dissociative ionization of gaseous MoF5(NH2) into MoF4(NH2) + F⁺ + 2 e⁻ by electron impact | CCSD(T)//ωB97X-D3(BJ) (remark: not checked against measurements; some of this molecule's thresholds have a large triples correction) | thermochemical threshold energy at 0 K 20.55 eV
wurtzite GaN with Mg on 25% of the cation sites and Sn on 25% of the cation sites, stress-free, one quasi-random Ga24Mg12Sn12N48 cell, single domain | HSE06 hybrid DFT (remark: the same calculation in r2SCAN+rVV10 missed its lab check) | piezoelectric constant d33 5.7 pm/V | piezoelectric constant d31 -2.5 pm/V | piezoelectric constant d15 -4.4 pm/V | piezoelectric constant d33,f of a clamped film (along c) 4.06 pm/V
H interstitial in 5:1:6 (In:Ga:Zn) amorphous In-Ga-Zn oxide, 162-atom model no. 6, EF = E_CBM, chemical potential from ½H2 | HISS (remark: a learned potential made the glass; not checked against measurements) | formation energy at the most stable site (charge +1) -0.59 eV | formation energy at the most stable site (charge -1, counting only the hydride at -1) 0.41 eV
aqueous cleavage of the Si-O bond of Si(CH3)2-O in the ring Si(CH3)2O(SiH2O)2 (a cluster model of a low-k organosilicate) by F⁻, 3 additional explicit water molecules, 1 M etchant, associative mechanism | ωB97M-V/SMD//B3LYP-D4 (remark: this method missed its lab check) | gas-phase electronic part of the Gibbs energy barrier at 25 °C -79.9 kJ/mol | continuum solvation part of the Gibbs energy barrier at 25 °C 71.6 kJ/mol | zero-point part of the Gibbs energy barrier at 25 °C 12.8 kJ/mol | thermal enthalpy part of the Gibbs energy barrier at 25 °C -3.2 kJ/mol | entropic (-TΔS) part of the Gibbs energy barrier at 25 °C 62.9 kJ/mol